DFT results

Compound & Space group & Case & Method & Remark & Result & experiment \\
\hline
ordered In0.25Al0.75As & Pmm2, No. 25 & - & HISS & - & lowest q = 0 optical phonon frequency ν_opt (minus sign if imaginary) 70.34 cm⁻¹ & - \\
MgIn2GeN4 & I-42m, No. 121 & biaxially strained by -1.5% in the (100) plane & DFT (PBEsol) & without LO-TO splitting & highest optical phonon frequency at Γ 688 cm⁻¹ & - \\
aluminum tetraoxycarbide & Cmc21, No. 36 & +1% uniaxial deformation along [010] & DFT (r2SCAN) & - & total (electronic + ionic) dielectric constant 5.9 & - \\
Au3NbSe2STe & Cm, No. 8 & - & revTPSS & - & conduction-band effective mass 0.26 m₀ & - \\
NaInS2 & R-3m & - & DFT (r2SCAN) & - & theoretical direct band gap 2.525 eV & - \\
lithium gallium selenide & P-4m2, No. 115 & - & DFT (PBEsol) & - & conduction-band effective mass 0.16 m₀ & - \\
Hf2Al & P-62m & - & PET-MAD-S 1.6 (machine-learned potential) & - & stiffness matrix element C44 63.71 GPa; Voigt-Reuss-Hill Poisson ratio ν_VRH 0.293; longitudinal sound velocity vl (polycrystalline) 3.919 km s⁻¹; polycrystalline transverse sound velocity 2.119 km s⁻¹; Debye temperature from elastic wave velocities 257.0 K & - \\
Ca6SeTe5 & C2/m, No. 12 & - & r²SCAN+D3(BJ)-ATM & - & ΔHf -2.00 eV/atom & - \\
Cs2ScCl5 & P4/mmm & - & r²SCAN+D3(BJ)-ATM+SOC & doubtful & conduction-band effective mass 2.64 m₀ & - \\
scandium dioxide & C2/m, No. 12 & -1.5% uniaxial deformation along [100] & DFT (r2SCAN) & - & lowest q = 0 optical phonon frequency ν_opt (minus sign if imaginary) 195.6 cm⁻¹ & - \\
NbInPb & Cmcm, No. 63 & - & DFT (PBEsol) & - & density of states within about 0.2 eV of the Fermi energy 0.404 states/eV per atom; modulus of rigidity (Hill average) 51.64 GPa; E_Hill 132.6 GPa; Voigt-Reuss-Hill Poisson ratio ν_VRH 0.283; longitudinal sound velocity vl (polycrystalline) 3.996 km s⁻¹; polycrystalline transverse sound velocity 2.197 km s⁻¹ & - \\
ordered Sc2Hf0.5Ti0.5Ir3 & C2/m, No. 12 & biaxially strained by +1% in the (100) plane, cell otherwise fixed & hybrid DFT (HSE06) & - & theoretical Eg 0.00 eV & - \\
N2S3O2 & C2/c & at 2 GPa & r²SCAN+D3(BJ) & - & maximum first-shell S–neighbour separation r_max 1.632 Å; volumetric strain -10.59 % & - \\
CaHAs & Pnma & - & PET-MAD-S 1.6 (machine-learned potential) & - & lowest q = 0 optical phonon frequency ν_opt (minus sign if imaginary) 80.21 cm⁻¹ & - \\
NiPd2In3 & P-3m1, No. 164 & - & hybrid DFT (HSE06) & - & ΔHf -0.53 eV/atom & - \\
Nb2NiAl3 & P63/mmc & - & PET-OMat-S (machine-learned potential) & - & mean atomic volume 15.0 Å³/atom & - \\
BaLu2O4 & Fd-3m, No. 227 & - & hybrid DFT (HSE06) & - & ΔHf -3.37 eV/atom & - \\
SiN2 & Pa-3, No. 205 & -1% uniaxial deformation along [111] & DFT (r2SCAN) & - & lowest q = 0 optical phonon frequency ν_opt (minus sign if imaginary) 420.9 cm⁻¹; one-third of the trace of the high-frequency dielectric tensor 5.182; n∞ (orientational average) 2.276; Δn (ne − no) -0.013 & - \\
Cr2WNi9 & P-3m1 & - & DFT (PBEsol) & - & B0 234 GPa & - \\
V3Cu & Cmmm, No. 65 & - & PET-OMat-S (machine-learned potential) & - & lowest q = 0 optical phonon frequency ν_opt (minus sign if imaginary) 88.90 cm⁻¹ & - \\
TiPtGe & Pnma & on the lattice of TiNiGe & DFT (r2SCAN) & - & average nearest-neighbor distance ⟨dNN⟩ 2.392 Å; average Pt-site bond length (12 nearest neighbors) 2.689 Å & - \\
InGaP2 & Cmmm & at 1.5 GPa & DFT (r2SCAN) & - & total (electronic + ionic) dielectric constant 11.1 & - \\
ordered Cd0.75Hg0.25Te & R3m, No. 160 & uniaxially strained by +2.25% along [1-100], zero transverse strain & B3PW91 & - & theoretical direct band gap 1.018 eV & Cd0.75Hg0.25Te (alloy, F-43m): optical gap = 1.15 eV (film, electrodeposited as x = 0.72, annealed at 300 C with Hg loss, optical absorption) \\
SrZrPb2O7 & C2 & - & optB88-vdW & - & hole effective mass mh* harmonically averaged over directions 2.048 m₀ & - \\
Ca2N2F & C2/c & - & DFT (r2SCAN) & - & mean atomic volume 14.8 Å³/atom & - \\
Ca3MnCuO5 & Imm2, No. 44 & - & DFT (PBEsol) & - & ΔHf -2.26 eV/atom & - \\
Co2Al2Si & P-3m1 & - & MACE-MPA-0 (machine-learned potential) & - & modulus of rigidity (Hill average) 95.44 GPa; E_Hill 243.9 GPa; stiffness matrix element C11 301.7 GPa; stiffness matrix element C12 137.9 GPa; stiffness matrix element C13 108.5 GPa; stiffness matrix element C33 332.4 GPa & - \\
CN & Pnnm, No. 58 & biaxially strained by +2.4% in the (010) plane & RS-DDH & doubtful: the k-points may have missed a band edge, or a crossing of bands & theoretical Eg 5.37 eV & - \\
Cs2MoF5 & P4/mmm, No. 123 & biaxially strained by -0.75% in the (001) plane & hybrid DFT (HSE06) & not the ground state & largest local spin magnetic moment μ_spin 1.960 Bohr magnetons; E_strain 0.293 meV/atom; direction-averaged in-plane stress σip (positive for tension) -0.278 GPa & - \\
AgHg2InSe2S2 & Cm, No. 8 & - & TPSS & doubtful: it includes the strain energy of another functional's geometry & ΔHf -0.23 eV/atom & - \\
Fr2Se3 & Cmc21, No. 36 & - & r²SCAN+D3(BJ)-ATM+SOC & - & mean atomic volume 39.6 Å³/atom & - \\
BeCd3S4 & P-43m, No. 215 & - & DFT (PBEsol) & - & total (electronic + ionic) dielectric constant 9.5 & - \\